Calculated properties

We ran rev-vdW-DF2 on Mg3Cd2S5 (R3m) and found that its electron effective mass m* is 0.18 m_0.